First-principles data

| crystal | case | functional | remark | decadic logarithm of the uptake rate ratio r(W(110))/r(HfO2) at 150 °C | decadic logarithm of the uptake rate ratio r(W(110))/r(HfO2) at 250 °C | decadic logarithm of the uptake rate ratio r(W(110))/r(HfO2) at 350 °C |
|---|---|---|---|---|---|---|
| bare W(110) vs. a-HfO2 (6.7 OH/nm²) | initial uptake of tetrakis(tert-butoxo)hafnium after the inhibitor butanal (100 Pa; a full layer wherever it stays), partial pressure of the precursor: 10 Pa | transition-state theory on rev-vdW-DF2//r2SCAN+rVV10 (no better than guessing on published processes) | this method missed its lab check on sticking probabilities; first steps on ideal surfaces, not a film's selectivity; one patch of a glass that a learned potential made; this approach missed its lab check on selectivity; uptake on HfO2 is rough; uptake on W(110) may be too high | -33.7 | -29.4 | -26.2 |